Computed values

Compound, Space group, Theory, Curie temperature from exchange parameters fitted to energies of magnetic configurations [K]
NbVF6, #2, "r²SCAN+U fit to orders, Monte Carlo", 44